{"compound": "an O vacancy near the interface of GeO2 on Ge(001)", "system": "4.8 Å into the amorphous GeO2 from interface 1, at a site bonded to 2 Ge", "method": "DFT-HSE06", "remark": "one site in one model; shallow levels aren't counted", "charge state of lowest formation energy over the whole Ge band gap [e]": 0.00}
{"compound": "Ge_3≡Ge• with added OH near the interface of HfO2 on Ge(001)", "system": "0.6 Å inside the Ge from interface 2, where its bottom (001) surface meets HfO2", "method": "DFT-HSE06", "remark": "one site in one model; shallow levels aren't counted; a lower structure may be missing; the passivant also bonds to other atoms; a nearby site is lower; a lower state of another sort isn't counted; its depth differs with its charge", "charge state of lowest formation energy over the whole Ge band gap [e]": 0.00}
{"compound": "V_O defect in the interface region of SiO2 on Ge(001)", "system": "a-SiO2 side, 2.8 Å from interface 2, site with 2 Si nearest neighbors", "method": "DFT-HSE06", "remark": "one site in one model; shallow levels aren't counted", "charge state of lowest formation energy over the whole Ge band gap [e]": 0.00}
{"compound": "near-interface H interstitial in Al2O3/Ge(001)", "system": "0.2 Å into the Ge from interface 1, the upper (001) face of Ge against Al2O3, bonded to 1 O at charge +1, bonded to 1 Ge at charge -1", "method": "DFT-HSE06", "remark": "one site in one model; shallow levels aren't counted; its depth differs with its charge", "charge state of lowest formation energy over the whole Ge band gap [e]": 1}